O2 Sc2 Sn1 [I4/mmm] was studied in r²SCAN, where its electronic DOS in a window of about ±0.2 eV centered on the Fermi energy equals 0.182 states/eV per atom, its Voigt–Reuss–Hill shear modulus equals 31.53 GPa, its polycrystalline Young's modulus (Hill) equals 83.59 GPa, its C11 equals 159.1 GPa, its C12 equals 82.01 GPa and its C13 equals 31.89 GPa.

S on the I site (S_{I}) (site 2 of 2) in Br1 I4 Na5 [I4/mmm] (1 in every 12 substituted) was studied in r²SCAN+D4, where its theoretical largest eigenvalue gap in the neighborhood of the Fermi level equals 3.389 eV and its theoretical gap between the highest occupied and lowest unoccupied levels equals 0.803 eV.

Mg on the Ca site (Mg_{Ca}) in β-CaB₄O₇ (1 in every 4 substituted) was studied in DD-PBE0, where its theoretical largest eigenvalue gap in the neighborhood of the Fermi level equals 8.748 eV and its theoretical gap between the highest occupied and lowest unoccupied levels equals 8.748 eV.

A neutral Pt vacancy (site 4 of 5) in HfMn3Pt12 [P4/mmm] (32-atom cell) was studied in r²SCAN+rVV10, where its electronic DOS in a window of about ±0.4 eV centered on the Fermi energy equals 0.628 states/eV per atom, its degree of spin polarisation around EF equals 15.79 %, its total magnetic moment per cell equals 27.51 μ_B and its maximum spin magnetic moment on a single atom equals 4.208 μ_B.

Within WC, a neutral Li interstitial in V5O12 [P1] (34-atom cell, O-rich) (remark: doubtful: it includes the strain energy of another functional's geometry) is found to have an E_form of -3.28 eV.

The (100) surface of Ti2Co2Pd [P4/mbm] (6.7 Å film) was studied in r²SCAN+rVV10, where its WF equals 3.99 eV.

Vanadium on the Mo site in Ba1 F6 Mo1 [R-3] (1 in every 4 substituted) was studied in r²SCAN, where its cell length a equals 6.343 Å, its cell parameter along the c axis equals 15.39 Å, its average distance from the dopant site to its 6 nearest neighbors equals 1.851 Å and its ΔV/V (per-atom volumes) equals -4.945 %.

Within r²SCAN, C8 Cr1 Ta8 V1 [P4/m] is found to have a volume per atom of 11.9 Å^3/atom.

Within WC, Ga1 In1 Se2 [P-1] (remark: doubtful: it includes the strain energy of another functional's geometry) is found to have an E_f of -0.49 eV atom⁻¹.

Within r²SCAN, Al3 Ni5 [Cmmm] is found to have a volume per atom of 11.3 Å^3/atom.

Ta4WRu [P4/mmm] was studied in PET-OMat-S (machine-learned potential) (remark: without LO-TO splitting), where its top zone-centre optical mode equals 196 1/cm.

NbNi2 [P63/mmc] was studied in r²SCAN (remark: doubtful: it includes the strain energy of another functional's geometry), where its E_f equals -0.18 eV atom⁻¹.

Within LDA, Sb on the Si site (Sb_{Si}) in Ag2 Si1 Te4 Zn1 [I-42m] (1 in every 5 substituted) (remark: doubtful) is found to have a total magnetic moment per cell of 0.000 μ_B and a maximum spin magnetic moment on a single atom of 0.000 μ_B.

Within optB86b-vdW, Pt substituting for Fe in Co2FeSi [Fm-3m] (12.5% Pt) is found to have an electronic DOS in a window of about ±0.4 eV centered on the Fermi energy of 1.048 states/eV per atom, a degree of spin polarisation around EF of -61.84 %, a total magnetic moment per cell of 38.68 μ_B and a maximum spin magnetic moment on a single atom of 2.761 μ_B.

The (10-10) surface of TiRuP [P-62m] (16.1 Å film) was studied in HSE06, where its WF equals 3.87 eV.

Within PET-MAD-S 1.6 (machine-learned potential), Al on the Sn site (Al_{Sn}) (next to 3 S and 3 Se) in Pb3 S4 Se2 Sn3 [P-1] (1 in every 9 substituted) is found to have a ΔE_sub of -0.91 eV.

Within HSEsol, Li substituting for Ni in B20 NiSi [P213] (1 in 16) is found to have an electronic DOS in a window of about ±0.4 eV centered on the Fermi energy of 0.261 states/eV per atom.

Within HSE06, rhombohedral As₂Te₃ is found to have a theoretical largest eigenvalue gap in the neighborhood of the Fermi level of 0.485 eV and a theoretical gap between the highest occupied and lowest unoccupied levels of 0.485 eV. In experiments on As2Te3 (amorphous), the optical gap is 0.83 eV (298 K, from (αħω)^1/2 extrapolation).

The (110) surface plane of Ir1 Mg1 Ru1 Sn1 [F-43m] (film 4.4 angstroms in thickness) was studied in r²SCAN, where its WF equals 3.83 eV.

Within EAM (force field), the (10-11) surface plane of W₆Fe₇ mu phase (film 4.0 angstroms in thickness) is found to have an E_surf of 2.85 J m⁻².

The neutral Zn vacancy (V_{Zn}) (site 5 of 6) in S1 Te1 Zn2 [Cm] (36-atom cell, chemical potentials of the pure elements) was studied in BEEF-vdW (remark: doubtful: it includes the strain energy of another functional's geometry), where its E_form equals 2.58 eV.

Within r²SCAN, Ca6 Hf1 O8 [Fm-3m] is found to have a bulk modulus B0 of 110 GPa.

Within HSE06, As1 Pd2 Te1 [P2₁/c] is found to have a theoretical E_gap of 0.00 eV.

Within r²SCAN, Ag2 Bi1 Mg2 Sb1 [Imma] is found to have an E_f of -0.18 eV atom⁻¹.